Compound; Symmetry; System; Theory; Remark; Result
VW₂Ge₃Si₃; Cm; -; r2SCAN+SOC; -; density of states N(E) averaged over approximately E_F ± 0.2 eV 0.312 states/eV per atom
Ti2NbCo8Cu; Pmm2; +2% biaxial strain in the (001) plane; MACE-MPA-0 (machine-learned potential); -; "energy relative to the unstrained structure 7.255 meV/atom; direction-averaged in-plane stress σ_ip (positive for tension) 4.586 GPa"
HfTiO₄; Pmn2₁; -; DFT (PBEsol); doubtful; hole eff. mass (directional harmonic avg.) 3.958 m₀
YZnPO; R3̄m; +1.6% biaxial strain in the (10-10) plane, other dimensions held; DFT (PBEsol); -; calculated min. direct gap 1.130 eV
VNbC₂; P6̄m2; -2% biaxial strain in the (0001) plane; revPBE; -; mean atomic volume 10.0 Å³ per atom
B2 CoAl; -; +4.5% uniaxial strain along [111]; DFT (PBE); -; mean atomic volume 12.0 Å³ per atom
wurtzite ZnO; P6₃mc; -; SevenNet-0 (machine-learned potential); -; min. optical phonon freq. at Γ (imag. as negative) 92.94 cm-1
Hf5Ge3; P63/mcm; -; DFT (PBE); -; density of states N(E) averaged over approximately E_F ± 0.4 eV 0.518 states/eV per atom
CoCu; C2/m; +1.6% uniaxial strain along [100]; DFT (PBE); doubtful: the average over energy may be far from the value at the Fermi level itself, and can even change the other way; "density of states N(E) averaged over approximately E_F ± 0.2 eV 1.030 states/eV per atom; average Fermi velocity 2.522 10⁵ m/s; spin polarization near E_F -67.63 %"
Y2ScAlN4; P2/m; at 2 GPa; DFT (PBEsol); -; mean atomic volume 12.0 Å³ per atom
MnCo₃Ni; R3m; -; r2SCAN meta-GGA; -; "density ρ 8.434 g/cc; mean nearest-neighbour distance 2.483 Å; length of lattice vector a 2.560 Å; c-axis length 30.23 Å; average nearest-neighbor distance at the 12-coordinate Mn site 2.546 Å"
GeSb2SeTe3; -; sheet; DFT (PBE); -; "length of lattice vector a 4.194 Å; mean nearest-neighbour distance 2.931 Å; z_max − z_min of the atomic positions 11.04 Å"